formula & symmetry & system & theory & remark & work function [eV] \\
\hline
Sc5SnBi4 & I4/m & (001) surface, 8.9 Å film & LDA & doubtful & 4.7 \\